Simulation summary

PbCdSSe (Pmm2) by PET-OMat-S (machine-learned potential) => B0 29 GPa
AgAu3O2 (R-3m) by AM05 => B0 87 GPa
Si2SnGeO8 (Cmm2) by GGA-PBEsol => B0 246 GPa
Sn3Si3N8 (R3) by PET-OMAD-S (machine-learned potential) => B0 173 GPa
TiNb3C2N2 (P-6m2) by MACE-MPA-0 (machine-learned potential) => B0 296 GPa
wurtzite SiGe (P63mc) by Tersoff (force field) => B0 86 GPa
HgZnTe2 (P63mc) by PET-MAD-S 1.6 (machine-learned potential) => B0 43 GPa
TaNb3 (Pm-3n) by GGA-PBEsol => B0 185 GPa